DFT results

near-interface V_O in a HfO<sub>2</sub>/SiO<sub>2</sub>/Si(001) heterostructure, 0.2 Å into the Si from interface 4, the lower (001) face of Si against SiO2, at a site bonded to 2 Si; HSE06 (remark: one site in one model; one charge is only metastable; this method missed its lab check; includes rebonding); ε<sub>vert</sub>(-1→0) − E<sub>V</sub>(Si): 0.21 eV; E<sub>relax</sub> after vertical transition (-1 → 0): 2.43 eV; mass-weighted displacement ΔQ between charge states 0 and -1: 11.3 amu^½ Å
Si dangling bond with two Si and one O back bonds near the interface of Si(001) with a Hf<sub>0.5</sub>Zr<sub>0.5</sub>O<sub>2</sub>/SiO<sub>2</sub> stack, depth 0.5 Å in the Si, lower (001) face against SiO<sub>2</sub>, interface 4; HSE06 (remark: one site in one model; this method failed its lab check); ε<sub>vert</sub>(+1→0) − E<sub>V</sub>(Si): 0.77 eV; E<sub>relax</sub> after vertical transition (+1 → 0): 0.52 eV; mass-weighted displacement ΔQ between charge states +1 and 0: 3.3 amu^½ Å